Computed values

Q: What does LDA give for monoclinic SrSn<sub>2</sub>TeS<sub>2</sub> (C2, No. 5)?
A: The V/N is 27 Å^3/atom.

Task: estimate the LDA result for orthorhombic Y<sub>6</sub>Zn<sub>3</sub>AlGa<sub>2</sub> (Immm, No. 71) (+3.6% strain applied along the [001] axis).
Answer: theoretical electronic band gap 0.0 eV

Q: What does MACE-MPA-0+D3(BJ) (machine-learned potential) give for Ba2SbNbO6 (C2/m) (remark: without LO-TO splitting)?
A: The highest optical phonon frequency at Γ is 710 cm^-1.

Q: What does r2SCAN give for orthorhombic LaBr<sub>2</sub>Cl (Cmcm, No. 63)?
A: The bulk modulus B<sub>0</sub> is 19 GPa.

Q: What does HSEsol give for tetragonal ZrAl<sub>2</sub>Ga (I4/mmm, No. 139)?
A: The theoretical electronic band gap is 0.0 eV.

Q: What does HSE12s give for trigonal TaZr<sub>2</sub>SiC<sub>4</sub> (P3m1, No. 156) (at 4.5 GPa)?
A: The V/N is 14 Å^3/atom.

Task: estimate the HSE06 result for La2AgAuIn2Ga4 (C2).
Answer: V/N 22 Å^3/atom

Task: estimate the r2SCAN result for trigonal NiCu<sub>3</sub>Mg<sub>2</sub> (P-3m1, No. 164).
Answer: density of states within about 0.2 eV of the Fermi energy 0.506 states/eV per atom